Computed values

When Co₄Pd (Immm) is calculated with DFT-r2SCAN, the computed band gap is 0.00 eV.

We ran MS0 on KInAs (C2/m) (remark: doubtful: it includes the strain energy of another functional's geometry) and found that its enthalpy of formation is -0.48 eV/atom.